Calculated properties

amorphous HfO2–TiO2–SiO2 (58 mol% HfO2, 36 mol% TiO2, 6 mol% SiO2) by DFT (r2SCAN) (remark: a learned potential made the glass) -> static dielectric constant 21.1
amorphous HfO2–Al2O3–La2O3–SiO2 (60.9 mol% HfO2, 29.1 mol% Al2O3, 3.3 mol% La2O3, 6.6 mol% SiO2) by r²SCAN with HSE06's shift (remark: a learned potential made the glass) -> calculated Tauc gap 5.79 eV, refractive index at 633 nm 1.908
amorphous Zr74Si26 oxide by r²SCAN+rVV10 (remark: a learned potential made the glass) -> density 4.602 g/cm³, Young's modulus 105 GPa, mean coordination of the cations 5.74, mean bond length 2.041 Å, formation energy -3.45 eV/atom
amorphous Ge11Si5Sb9Se75 (at.%) by r²SCAN+rVV10 (remark: a learned potential made the glass) -> density 4.281 g/cm³, Young's modulus 13.8 GPa, mean coordination 2.42, mean bond length 2.419 Å, formation energy -0.142 eV/atom